DFT results

SnSb2Te4 in R-3m, temperature: 600, bands: hse06, doping: 19 | Boltzmann transport at a constant relaxation time (r²SCAN's bands fitted to HSE06's, with spin-orbit coupling) | S (n$_e$ = 10¹⁹ cm⁻³, T = 600 K, constant τ) -197 μV K⁻¹ | conductivity effective mass m*$_c$ for 10¹⁹ cm⁻³ n-type doping at 600 K 0.22 m₀ | N$_v$*K* for 10¹⁹ electrons/cm³ at T = 600 K 1.4 | power factor S²σ at optimal electron doping at 600 K for a relaxation time of 10 fs 67.1 μW/(cm K²) | doping-optimised n-type power factor along the most favourable axis at 600 K for a 10 fs scattering time 69.3 μW/(cm K²) | ratio of the maximum n-type power factor along the best axis to the worst-axis power factor at the same carrier concentration and 600 K 1.0
CsNaSn2Sb2 in P3m1, temperature: 600, bands: hse06, doping: 19 | Boltzmann transport at a constant relaxation time (r²SCAN's bands fitted to HSE06's, with spin-orbit coupling) | S (n$_e$ = 10¹⁹ cm⁻³, T = 600 K, constant τ) -376 μV K⁻¹ | conductivity effective mass m*$_c$ for 10¹⁹ cm⁻³ n-type doping at 600 K 0.28 m₀ | N$_v$*K* for 10¹⁹ electrons/cm³ at T = 600 K 6.8 | power factor S²σ at optimal electron doping at 600 K for a relaxation time of 10 fs 46.1 μW/(cm K²) | doping-optimised n-type power factor along the most favourable axis at 600 K for a 10 fs scattering time 65.7 μW/(cm K²) | ratio of the maximum n-type power factor along the best axis to the worst-axis power factor at the same carrier concentration and 600 K 8.0